Q: What does rev-vdW-DF2 give for hexagonal MnFe (#183)?
A: The electronic DOS in a window of about ±0.2 eV centered on the Fermi energy is 1.462 states/eV per atom, the near-EF spin polarization is -15.82 % and the largest local magnetic moment (spin contribution) is 3.353 μB.

Task: estimate the r²SCAN result for cubic MgScIr₄ (#216) (+1% uniaxial strain along [111], other dimensions held).
Answer: electronic DOS in a window of about ±0.2 eV centered on the Fermi energy 0.854 states/eV per atom, E_strain 1.872 meV per atom and σ_uniaxial (tensile > 0) 3.591 GPa

Task: estimate the GGA-PBEsol result for tetragonal Mg₂Cd₂S₃Se (#123).
Answer: electronic DOS in a window of about ±0.2 eV centered on the Fermi energy 0.033 states/eV per atom

Q: What does OFR2 give for hexagonal HfTiGe (#189) (+2% uniaxial strain along [11-20])?
A: The electronic DOS in a window of about ±0.2 eV centered on the Fermi energy is 0.479 states/eV per atom.

Task: estimate the GGA-PBEsol result for γ''-NbNi₃ (-0.75% biaxial strain in the (001) plane).
Answer: electronic DOS in a window of about ±0.2 eV centered on the Fermi energy 0.409 states/eV per atom, ⟨vF⟩ 4.078 10⁵ m/s, E_strain 1.646 meV per atom and mean in-plane stress σ∥ (positive = tensile) -2.683 GPa

Q: What does BLYP give for orthorhombic HgZn₂SeTe₂ (#21)?
A: The electronic DOS in a window of about ±0.2 eV centered on the Fermi energy is 0.024 states/eV per atom.

Task: estimate the BEEF-vdW result for orthorhombic Eu₂BiSb₂ (#71) (+2% uniaxial strain along [010], other dimensions held).
Answer: electronic DOS in a window of about ±0.2 eV centered on the Fermi energy 1.318 states/eV per atom, near-EF spin polarization 73.43 % and largest local magnetic moment (spin contribution) 6.570 μB

Q: What does GGA-PBEsol give for Nb4Mn3Fe (Pmmm) (+1.6% biaxial strain in the (010) plane)?
A: The electronic DOS in a window of about ±0.2 eV centered on the Fermi energy is 0.644 states/eV per atom, the near-EF spin polarization is 42.40 %, the largest local magnetic moment (spin contribution) is 0.850 μB, the E_strain is 6.624 meV per atom and the mean in-plane stress σ∥ (positive = tensile) is 4.880 GPa.

Q: What does GGA-PBEsol give for tetragonal RuPt₂Ni₂Ga₅ (#99)?
A: The electronic DOS in a window of about ±0.2 eV centered on the Fermi energy is 0.429 states/eV per atom.

Task: estimate the GGA-PBEsol result for orthorhombic Hf₃Sn (#63).
Answer: electronic DOS in a window of about ±0.2 eV centered on the Fermi energy 0.737 states/eV per atom

Task: estimate the GGA-PBEsol result for tetragonal LuAsSb (#129) (remark: doubtful).
Answer: electronic DOS in a window of about ±0.2 eV centered on the Fermi energy 0.589 states/eV per atom

Q: What does GGA-PBEsol give for UHg2 (P6/mmm)?
A: The electronic DOS in a window of about ±0.2 eV centered on the Fermi energy is 1.450 states/eV per atom, the ⟨vF⟩ is 1.920 10⁵ m/s, the near-EF spin polarization is 64.07 % and the largest local magnetic moment (spin contribution) is 2.573 μB.